Simulation summary

| formula | symmetry | case | method | remark | local moment on the W atom (charge -1, in its PAW sphere) [μB] | local moment on the W atom (charge -2, in its PAW sphere) [μB] |
|---|---|---|---|---|---|---|
| orthorhombic Sb2Se3 | Pnma | W on Sb's site, on the 4c site with 5 Se neighbours at a mean 2.84 Å | r2SCAN+rVV10 | the spin is unsure; this charge state isn't settled | 2.10 | 2.18 |